Computed values

TiN(100) (clean surface), surface Ti atom (bonded to 5 N, and to N of the adsorbate; 0.1 Å below the adsorbate-free surface's top heavy atom; one of 2 alike) beside reacted NF3 (split into N (on N and Ti) and 3 × F (on Ti)), adsorbed at an areal density of 0.86/nm² | r2SCAN ΔSCF on r2SCAN+rVV10 geometries (remark: its lab check passed, but had no case like this; other products may be lower) | ΔBE(Ti 2p3/2) vs. the substrate peak: 0.17 eV | initial-state contribution to the substrate-referenced titanium 2p3/2 binding-energy shift: 0.11 eV | relaxation contribution to the Ti 2p3/2 chemical shift with respect to the substrate peak: 0.06 eV
bare C54-phase TiSi2(001), surface Ti atom (bonded to 2 H and 8 Si, and to Si of the adsorbate; 0.1 Å above the adsorbate-free surface's top heavy atom) beside reacted trisilylamine (split into H8NSi3 (on Si and Ti) and H (on Si and Ti)), adsorbed at an areal density of 0.64/nm² | r2SCAN ΔSCF on r2SCAN+rVV10 geometries (remark: its lab check passed, but had no case like this; the thin slab distorts; the surface is metastable, as it has a lower form; other products may be lower) | ΔBE(Ti 2p3/2) vs. the substrate peak: 0.66 eV | initial-state contribution to the substrate-referenced titanium 2p3/2 binding-energy shift: 0.97 eV | relaxation contribution to the Ti 2p3/2 chemical shift with respect to the substrate peak: -0.31 eV